At the r2SCAN+U level, rhombohedral lanthanum magnesium nickel oxide (La$_2$MgNiO$_6$) in R-3 (at 300 K) shows an a-axis phonon thermal conductivity κ$_{ph}$ of 2.7 W m⁻¹ K⁻¹, a lattice contribution to the b-axis thermal conductivity of 2.7 W m⁻¹ K⁻¹ and a lattice thermal conductivity κ$_l$ in the c direction of 3.4 W m⁻¹ K⁻¹.